Simulation summary

* TiMo2SnS8 in C2/m, +1.6% biaxial strain in the (001) plane, other dimensions held: r²SCAN mean distance to the nearest neighbour 2.439 Å, shortest distance from S to its first shell of neighbours 2.412 Å, longest distance from S to its first shell of neighbours 2.625 Å
* rhombohedral Al₄C₃, +4.5% biaxial strain in the (11-20) plane, other dimensions held: GGA-PBEsol energy relative to the unstrained cell 52.88 meV/atom, mean in-plane stress, positive in tension 14.90 GPa
* Gd2RhAs3 in Pnma: PBE+U formation energy -0.98 eV/atom
* manganese nickel nitride Mn₃NiN in P4/mmm, +0.5% uniaxial strain along [110]: GGA-PBE density of states within about 0.2 eV of the Fermi level 0.859 states/eV per atom, spin polarisation near the Fermi level 55.74 %, largest spin moment on one atom 3.404 μB